TASK run on missing O atom with S added, near the boundary of amorphous HfO2 on amorphous In2O3, 1.0 Å from interface 1 on the amorphous HfO2 side (remark: one site in one model; a metastable level in HSE06; its depth differs with its charge; the same calculation in HSE06 missed its lab check) finished: +4/+3 trap level above the valence band edge of amorphous In2O3 = 0.74 eV